DFT results

TASK on r²SCAN geometries predicts that InGaZnO4 (space group R3m) doped with 3.1×10²¹ cm⁻³ W on 25% of the Zn sites (crystal with Ga and Zn in separate layers, periodic array of neutral dopants, at the undoped r2SCAN lattice, site symmetry m, no spin-orbit coupling) (remark: not checked against measurements; another form is close in energy, and other methods may prefer it; its carriers are neither clearly free nor bound; the valence band edge is ill-defined) has a mean energy of the third-lowest majority-spin W d level in the conduction band (above the valence band edge) of 4.53 eV, a bottom of the third-lowest majority-spin W d level in the conduction band (above the valence band edge) of 4.41 eV, a top of the third-lowest majority-spin W d level in the conduction band (above the valence band edge) of 4.71 eV, a filling of the third-lowest majority-spin W d level in the conduction band of 0.0 % and a share on W of the third-lowest majority-spin W d level in the conduction band of 58 %. TASK on r²SCAN geometries gives SnO2 (P42/mnm) doped on the Sn site at an atomic ratio W/(W+Sn) of 6.25% (1.7×10²¹ cm⁻³) (periodic array of neutral dopants, at the undoped r2SCAN lattice, no spin-orbit coupling) (remark: not checked against measurements; dopant states pin the Fermi level, so the carrier count is an estimate) a mean energy of the third-lowest majority-spin W d level in the conduction band (above the valence band edge) of 4.18 eV, a bottom of the third-lowest majority-spin W d level in the conduction band (above the valence band edge) of 4.15 eV, a top of the third-lowest majority-spin W d level in the conduction band (above the valence band edge) of 4.20 eV, a filling of the third-lowest majority-spin W d level in the conduction band of 0.0 % and a share on W of the third-lowest majority-spin W d level in the conduction band of 77 %. TASK on r²SCAN geometries predicts that SnO2 (P42/mnm) doped on the Sn site at an atomic ratio W/(W+Sn) of 4.17% (1.1×10²¹ cm⁻³) (periodic array of neutral dopants, at the undoped r2SCAN lattice, no spin-orbit coupling) (remark: not checked against measurements; dopant states pin the Fermi level, so the carrier count is an estimate) has a mean energy of the third-lowest majority-spin W d level in the conduction band (above the valence band edge) of 4.06 eV, a bottom of the third-lowest majority-spin W d level in the conduction band (above the valence band edge) of 4.04 eV, a top of the third-lowest majority-spin W d level in the conduction band (above the valence band edge) of 4.12 eV, a filling of the third-lowest majority-spin W d level in the conduction band of 0.0 % and a share on W of the third-lowest majority-spin W d level in the conduction band of 72 %.